First-principles data

With PBEsol on HSE06 geometries, we obtain for Ta on Zr's site next to interstitial H in monoclinic ZrO2 in P21/c (charge +1, spin 1/2, about C1 symmetry, nucleus: Ta with 7 O at 2.06 to 2.20 Å and 1 H at 2.36 Å, part of the defect and with the most spin) (remark: transition-metal guests' couplings missed their lab check; this charge is never the stable one; the orbital term is left out, and may be large; the isotropic part lacks core polarization) an axial component b of the ¹⁸¹Ta hyperfine tensor (A∥ = A_iso + 2b) of -52.4 MHz.